DFT results

Q: What does GGA-PBEsol give for Ru2Ir2CuAl3 (I-4m2)?
A: The enthalpy of formation is -0.5 eV/atom.

Task: estimate the r²SCAN result for a (001) slab of NiFe (thickness ≈ 8 Å, indexed as {311} in the underlying cubic cell, Mn substituted for the outermost Fe).
Answer: density of states N(E) averaged over approximately EF ± 0.2 eV 0.619 states/eV per atom, spin polarisation in the vicinity of the Fermi level -51.99 % and highest spin magnetic moment among all atomic sites 3.914 Bohr magnetons

Q: What does GGA-PBEsol give for the ThCr2Si2-type BaRu2As2(101) surface (7.8 Å thick film)?
A: The mean nearest-neighbour distance is 2.591 Å, the distance between the top and bottom atomic planes of the slab is 6.661 Å and the minimum interatomic distance is 2.367 Å.

Q: What does DFT-LDA give for a (111) slab of Mg3Cd (thickness ≈ 8 Å, Hg substituted for the outermost Cd)?
A: The mean nearest-neighbour distance is 3.020 Å and the thickness excluding van der Waals radii is 5.211 Å.